Q: What does PET-MAD-S 1.6 (machine-learned potential) give for Au6Cs2Se3S (space group Cm)?
A: The volume is 30.4 Å³ per atom.

Task: estimate the GLLB-SC result for AlGaBeTe4 (space group I-4) ((001) in-plane biaxial strain of +1.6%).
Answer: computed smallest direct gap 2.484 eV

Q: What does rev-vdW-DF2 give for K2GeBr4 (space group C2/m)?
A: The hole mass (harmonic mean over directions) is 1.189 m_e, the shear modulus (Hill average) is 11.30 GPa, the Young's modulus (Hill average) is 28.57 GPa, the Poisson's ratio (Hill average) is 0.265 and the longitudinal speed of sound in a polycrystal is 3.180 km/s.

Task: estimate the DFT-PBEsol result for Au4Ca4AsP3 (space group Imm2).
Answer: bulk modulus 76 GPa

Task: estimate the GAM result for WSTe (space group P-3m1) ((0001) in-plane biaxial strain of +1.6%).
Answer: computed band gap 0.41 eV

Task: estimate the revTPSS result for Al4In2N5P (space group P3m1).
Answer: computed band gap 0.00 eV

Task: estimate the rSCAN result for AgCuNb (space group P6_3/mmc) (remark: doubtful: it includes the strain energy of another functional's geometry).
Answer: energy of formation 0.15 eV per atom

Q: What does DFT-PBEsol give for Al2Cd2ZnSe6 (space group P1)?
A: The static permittivity is 9.8.

Task: estimate the DFT-r2SCAN result for Zn4Au3NiSr2 (space group Amm2).
Answer: volume 20.4 Å³ per atom

Q: What does WC give for AlCoMnTa (space group F-43m) (3 GPa) (remark: doubtful: the gap is so narrow that the bands may be crossed or inverted)?
A: The computed smallest direct gap is 0.134 eV.

Task: estimate the DFT-r2SCAN result for AgRbPo (space group P4/nmm).
Answer: density 6.280 g/cm³, mean distance to the nearest neighbour 3.247 Å, lattice constant a 5.086 Å, lattice constant c 8.226 Å and mean distance from the Rb site to its 9 nearest neighbours 3.731 Å

Q: What does DFT-r2SCAN give for Sn4GeTe5 (space group I4)?
A: The hole mass (harmonic mean over directions) is 0.115 m_e.

Q: What does DFT-PBEsol give for AgLaOSe (space group P4/nmm)?
A: The hole mass (harmonic mean over directions) is 0.429 m_e, the shear modulus (Hill average) is 38.39 GPa, the Young's modulus (Hill average) is 98.86 GPa, the elastic constant C11 is 152.6 GPa and the elastic constant C12 is 57.49 GPa.

Q: What does DFT-PBEsol give for Ag3CdPt6 (space group Pm) ((010) in-plane biaxial strain of +2.25%)?
A: The lowest optical phonon at the zone centre (negative if imaginary) is 31.27 cm⁻¹.

Task: estimate the DFT-PBEsol result for Y4Ba3O9 (space group R3).
Answer: volume 16.7 Å³ per atom

Task: estimate the DFT-r2SCAN result for Au2Nb3Ta5 (space group Amm2).
Answer: density 14.71 g/cm³, mean distance to the nearest neighbour 2.829 Å, lattice constant a 3.472 Å, lattice constant b 4.466 Å, lattice constant c 22.98 Å and mean distance from Ta to its 14 nearest neighbours 3.045 Å

Task: estimate the MACE-MPA-0 (machine-learned potential) result for HfKTe2 (space group R3m).
Answer: highest zone-centre vibration of the computed cell 146.1 cm⁻¹

Task: estimate the DFT-PBEsol result for NbNiSi (space group I4/mmm).
Answer: energy of formation -0.76 eV per atom

Task: estimate the DFT-PBEsol result for ZnPd3In2 (space group P4/mmm).
Answer: energy of formation -0.53 eV per atom

Q: What does PBEsol+DMFT give for T′-CuLa2O4 (space group I4/mmm) ((100) in-plane biaxial strain of -2.25%)?
A: The largest lasting moment of a d shell in the paramagnet is 0.162 μB, the largest instantaneous moment of a d shell is 0.737 μB and the mass enhancement of the quasiparticles is 1.508.

Q: What does DFT-r2SCAN give for Ta3TiSi2 (space group Fmm2) ((001) in-plane biaxial strain of +1.5%)?
A: The longest distance from Ti to its first shell of neighbours is 3.341 Å and the strain normal to the (001) plane is -0.885 %.

Q: What does DFT-PBEsol give for CoLaPoO6 (space group P312)?
A: The lowest optical phonon at the zone centre (negative if imaginary) is 111.2 cm⁻¹.

Q: What does MACE-MPA-0 (machine-learned potential) give for YSrSi (space group P4/nmm)?
A: The shear modulus (Hill average) is 16.21 GPa, the Young's modulus (Hill average) is 42.49 GPa, the elastic constant C11 is 57.07 GPa, the elastic constant C12 is 25.44 GPa, the elastic constant C13 is 31.49 GPa and the elastic constant C33 is 46.45 GPa.

Task: estimate the GW (G0W0@r²SCAN) result for AlInScN3 (space group P3m1) (ε_biax = +2% in the (0001) plane, all other strains zero).
Answer: computed band gap 2.96 eV